crystal, system, method, remark, "calculated Eg (slab, before recoil) [eV]"
"rearranged form of bare monoclinic HfO2(001), then modified (O replaced by 2 F: 5.7 per nm²)", "recoil ejection of HfF4 from the surface, kick along the outward normal to the group HfF4 as a whole with ligands that it shared with its neighbours, which has 3 Hf-O and 3 F-Hf bonds to the surface and whose Hf lies 1.69 Å below the highest atom, 1.06 nm² cell at 0 K", r2SCAN meta-GGA, on a coarse k-mesh that may miss the band edges, 4.28